DFT results

Q: What does Stillinger-Weber (force field) give for Zn3CdS3Se (space group Cm)?
A: The bulk modulus K is 79 GPa.

Q: What does PET-MAD-S 1.6+D3(BJ) (machine-learned potential) give for Mo₂SSe₂Te (space group P2₁/m)?
A: The bulk modulus K is 35 GPa.

Q: What does SevenNet-l3i5 (machine-learned potential) give for SnGeSi₄O₁₂ (space group C2)?
A: The bulk modulus K is 33 GPa.

Q: What does PET-OMat-S (machine-learned potential) give for Ir3NiPt2Cu3 (space group P31m)?
A: The bulk modulus K is 224 GPa.

Q: What does PET-OMAD-S (machine-learned potential) give for the sodium lithium calcium nitride NaLiCa₆N₂ (space group P6̄m2)?
A: The bulk modulus K is 22 GPa.

Q: What does EAM (force field) give for the Ni-Cu-Al compound NiCuAl (space group P3m1) (remark: doubtful: it relaxed to a cell whose proportions differ from the given one's by over 8%)?
A: The bulk modulus K is 67 GPa.

Q: What does SevenNet-l3i5 (machine-learned potential) give for LaYTaNbO₈ (space group P2)?
A: The bulk modulus K is 130 GPa.

Q: What does DFT-PBE give for the indium gallium phosphide In₂Ga₃P₅ (space group Imm2)?
A: The bulk modulus K is 68 GPa.